DFT results

DD-PBE0 on HSE06 geometries run on c-In2O3, Ni-for-In substitution, charge -1, spin 1, on the In site with 6 O at a mean 2.18 Å, about S6 symmetry, nucleus: Ni with 6 O at 2.15 Å, part of the defect and with the most spin (remark: transition-metal guests' couplings missed their lab check; the orbital term is left out, and may be large) finished: dipolar hyperfine parameter T for ⁶¹Ni (A_∥ = A_iso + 2T) = 6.91 MHz
hybrid DFT (HSE06) run on monoclinic HfO2 in P2_1/c, Ni-for-Hf substitution, charge 0, spin 1, about C1 symmetry, nucleus: Ni with 6 O at 1.86 to 2.18 Å, part of the defect and with the most spin (remark: transition-metal guests' couplings missed their lab check; the ground state is unsure; the orbital term is left out, and may be large) finished: dipolar hyperfine parameter T for ⁶¹Ni (A_∥ = A_iso + 2T) = -33.9 MHz
DD-PBE0 on HSE06 geometries run on diamond cubic Si in Fd-3m, Ni–Al complex (Ni_i–Al_Si), charge 0, spin 1/2, about Cs symmetry, nucleus: Ni with 5 Si at 2.31 to 2.38 Å and 1 Al at 2.36 Å, part of the defect and with the most spin (remark: transition-metal guests' couplings missed their lab check; the orbital term is left out, and may be large) finished: dipolar hyperfine parameter T for ⁶¹Ni (A_∥ = A_iso + 2T) = 25.9 MHz
hybrid DFT (HSE06) run on 4H-CSi in P6_3mc, Ni-for-Si substitution, 4H polytype, charge 0, spin 1, on the hexagonal site of Si, about Cs symmetry, nucleus: Ni with 4 C at 1.95 to 1.97 Å, part of the defect and with the most spin (remark: transition-metal guests' couplings missed their lab check; the orbital term is left out, and may be large) finished: dipolar hyperfine parameter T for ⁶¹Ni (A_∥ = A_iso + 2T) = -18.0 MHz